When tetragonal (P42/nmc) HfO2 with Ti on 6.25% of the cation sites (clamped to the polar phase's (001) plane at 0% biaxial strain, in its own lowest orientation, one quasi-random Hf30Ti2O64 cell) is calculated with r2SCAN+rVV10 (remark: this method missed its lab check; the tetragonal cell is distorted, and is tetragonal only on average), the energy relative to the polar o-phase (Pca2_1) film is 58.9 meV per formula unit.